Calculated properties

CH3CH2CH3* → CH3CH2CH2* + H* on Mo(321)
functional: optB88-vdW//rev-vdW-DF2
remark: not checked against measurements
reaction energy (each species adsorbed separately): -0.83 eV

Cl atom loss from gaseous PO2Cl to form PO2
functional: ωB97M-V//ωB97X-D3(BJ)
remark: not checked against measurements
bond dissociation energy at 0 K: 3.49 eV

amorphous Ta2O5 with 4.7 OH/nm², tricarbonyl(trimethylenemethane)ruthenium adsorbed on a full inhibitor layer of aniline (bound by aniline + OH* → C6H6N* + H2O; 3.9 per nm²), less one molecule per cell,, 1.27 nm² cell
functional: transition-state theory on rev-vdW-DF2//r2SCAN+rVV10
remark: not checked against measurements; one patch of a glass that a learned potential made; the slab has a lower form; with estimated vibrations
log10 of the rate constant of molecular desorption in s⁻¹ (150 °C): 12.9

densified a-SiO2, one H2 molecule, at one cell's bottleneck, in a ring of 10 Si and 10 O atoms, centred 1.84 Å from the nearest atom of the undisturbed glass, closest contact H to O 2.16 Å, at the transition state
functional: r2SCAN+rVV10
remark: the glass is a bond-switching model
Bader charge of the molecule: 0.00 e
bond length in the molecule: 0.736 Å
largest displacement of an atom of the glass: 0.41 Å
strain energy of the glass: 0.28 eV

amorphous Si3N4, reaction Si-N + NH3 → Si-NH2 + H-N of one molecule with one Si-N bond, at one 1.8 Å bond picked for a low transition state, with the attacked Si bonded to 4 N, and the leaving N to 3 Si at angles of 114° and 115° to the bond
functional: r2SCAN+rVV10
remark: not checked against measurements; a learned potential made the glass; other bonds change too
energy of the molecule beside the bond before it reacts (relative to the free gas and the empty glass): -0.74 eV

gas-phase dissociative electron attachment e⁻ + pyrrolidine → NC4H8⁻ + H
functional: PBE0-D3(BJ)//ωB97X-D3(BJ)
remark: not checked against measurements
thermochemical threshold energy at 0 K: 3.25 eV

gas-phase ligand-exchange reaction TiI4 + Zn(C2H5)2 → Ti(C2H5)I3 + Zn(C2H5)I
functional: CCSD(T)//ωB97X-D3(BJ)
remark: not checked against measurements
reaction enthalpy at 298 K: -25.9 kJ/mol

bare Rh(111), Cl atom (bonded to 3 Rh of the surface) of the adsorbed product of the step MoCl5 → MoCl4* + Cl*, coverage 1.01 per nm²
functional: RPBE ΔSCF on r2SCAN+rVV10 geometries
remark: its lab check passed, but had no case like this; the product may have lower forms
core-level Cl 2p3/2 binding energy (from the Fermi level, calibrated to one measured line): 198.58 eV

In-Ga-O in the amorphous phase (In:Ga at. ratio 1:5), Ga atom (bonded to 4 O; 2.76 Å from the defect) at an O vacancy holding one H (charge +1; as H on metal; the missing O was bonded to 3 Ga; nearest metals Ga at 1.8 Å, Ga at 2.2 Å, Ga at 2.3 Å, Ga at 2.8 Å and Ga at 3.4 Å)
functional: r2SCAN
remark: not checked against measurements; a learned potential made the glass; without the cell's charged background, about 0.2 eV higher per unit of positive charge; with the core hole its sign may differ
initial-state Ga 1s binding-energy shift (relative to its element's mean in the defect-free film): -0.13 eV
initial-state Ga 1s binding-energy shift (relative to the same atom without the defect): 0.12 eV

vacant O site with 2 additional H near the a-SiO2/a-InGaZnO4 interface (model #2), 1.7 Å into the amorphous SiO2 from interface 1
functional: HSE06
remark: one site in one model; includes a wider rearrangement of the stack; the passivant doesn't stay bonded at the defect; an unsure charge correction; its depth differs with its charge; not checked against measurements
binding energy (positive if bound) relative to 2 separate atoms of interstitial H 5.0 Å into the amorphous SiO2 (Fermi level at the VBM of amorphous InGaZnO4): 2.37 eV

water-solvated Si(NHSiH3)(OH)2-NHSiH3, before any attack on the bond shown by the dash
functional: ωB97M-V/SMD//B3LYP-D4
Si-N Wiberg bond order (bond to the leaving group): 0.78
intrinsic atomic orbital charge on the central Si: 1.86 e
intrinsic atomic orbital charge on the leaving N: -1.21 e
HOMO energy: -9.760 eV
LUMO energy (may be a diffuse state): 0.717 eV

niobium diboride (space group P6/mmm, no. 191), vacancy-mediated cobalt diffusion, on Nb's site, paired with a vacancy of Nb
functional: r2SCAN
Bader charge of Co (in the lowest state): 0.27 e
magnetic moment of Co (in the lowest state): 0.0 μB
relaxation volume (in the lowest state): -6.0 Å³
shortest Co-B distance (in the lowest state): 2.04 Å

Si(110) surface with all other sites capped by H, band of the Si-H stretch of SiH bonded to Ge and two Si (one mode per cell) at the reacting site after the step GeH3* → GeH* + H2(g) (at two bonded surface atoms (Ge-GeH3 and Ge-H)), 1.3 nm² cell
functional: PBEsol
remark: not checked against measurements; the product may have lower forms; rough, from few k-points
infrared intensity (per cell, summed over both in-plane directions): 28 km/mol

aqueous-phase [Ga(H2PO4)(OH)(H2O)4]+, octahedral, singlet, ligand bound by 1 phosphoryl O, protonated at phosphoryl O ×2; ligand, in any protonation state: phosphate
functional: ωB97M-V/SMD//B3LYP-D4 with 12 explicit outer waters
total intrinsic atomic orbital charge on the outer waters: 0.48 e

I⁺ fragment ion production via e⁻ + TeHI → TeH + I⁺ + 2e⁻ in the gas phase
functional: CCSD(T)//ωB97X-D3(BJ)
remark: not checked against measurements
thermochemical threshold energy at 0 K: 11.77 eV

monoclinic hafnium oxide, hafnium self-interstitial, net spin 0 μB at charge +4 and 1 μB at charge +3
functional: DD-r2SCAN
remark: an unsure charge correction; the host also self-traps holes; such values missed their lab check
vertical emission energy if radiative (hole capture at charge +3): 2.81 eV
vertical photoionization energy (hole release from charge +4): 4.58 eV

aqueous conversion of [La(H3SiO4)(H2O)7]²⁺ (square antiprismatic, singlet, ligand bound by 1 O, protonated at O ×3) to [La(H3SiO4)(H2O)8]²⁺ (tricapped trigonal prismatic, singlet, ligand bound by 1 O, protonated at O ×3), balanced by liquid water; ligand, in any protonation state: silicate
functional: ωB97M-V/SMD//B3LYP-D4 with 12 explicit outer waters and a learned potential's vibrations
remark: not checked against measurements; unsure by about 10 kJ/mol
standard Gibbs energy change at 25 °C: 11.0 kJ/mol

gaseous RhMeCl, name: chloro(methyl)rhodium
functional: ωB97X-D3(BJ)
zero-point energy: 0.996 eV
lowest harmonic wavenumber: 98 cm-1
highest harmonic wavenumber: 3156 cm-1

bare TiN(100) surface, reaction [C2F3O2]* + MoCl5 → Cl* + [C2F3O2]MoCl4* at a full inhibitor layer of CF3COOH (bound by CF3COOH → C2O2F3* + ½ H2; 5.6 per nm²), less one molecule per cell,, 1.78 nm² cell, gas at 10 Pa
functional: transition-state theory on rev-vdW-DF2//r2SCAN+rVV10
remark: not checked against measurements; from a constrained structure, not a true saddle; with estimated vibrations
log10 of the rate constant of the reaction from the adsorbed state in s⁻¹ (400 °C): -6.1

isolated neutral Ar–Au diatomic system, lowest electronic state found, head-on collision, by centre-of-mass energy
functional: scalar-relativistic r2SCAN
remark: not checked against measurements
distance of closest approach (at 1 eV): 2.163 Å
distance of closest approach (at 3 eV): 1.909 Å
distance of closest approach (at 10 eV): 1.634 Å
distance of closest approach (at 30 eV): 1.378 Å
distance of closest approach (at 100 eV): 1.093 Å
distance of closest approach (at 300 eV): 0.854 Å

product complex of the gas-phase reaction Si(CH3)2(N(CH3)2)2 + Si(OH)(NH2)3 → Si(CH3)2(N(CH3)2)(OSi(NH2)3) + HN(CH3)2, singlet; second reactant: a molecular model of a silanol on nitride; surface modeled: silicon nitride
functional: PW6B95-D3(BJ)//ωB97X-D3(BJ)
remark: not checked against measurements
enthalpy at 298 K relative to the separated reactants: -95.8 kJ/mol

an isolated pair of neutral H and Ag atoms, lowest electronic state found, relative to the separate atoms
functional: scalar-relativistic CCSD(T)
remark: not checked against measurements
interaction energy (1.2 Å apart): -0.464 eV
interaction energy (1.3 Å apart): -1.499 eV

gaseous SnCl(NH2), name: amidochlorotin
functional: ωB97X-D3(BJ)
Hirshfeld charge on the Sn atom: 0.43 e
Hirshfeld charge on the Cl atom: -0.28 e
Hirshfeld charge on the amido ligand: -0.15 e

amorphous In-Ga-Zn-O (In:Ga:Zn = 2:1:1), In atom (bonded to 5 O; to 6 O without the defect; 2.13 Å from the defect) at an O vacancy (charge 0; the missing O was bonded to 1 In and 2 Ga; nearest metals Ga at 1.6 Å, Ga at 1.6 Å, In at 2.1 Å, Zn at 3.2 Å and In at 3.2 Å)
functional: LAK on r2SCAN geometries
remark: such values missed their lab check, which had only other elements; a learned potential made the glass
quadrupole coupling C_Q of ¹¹⁵In: -294 MHz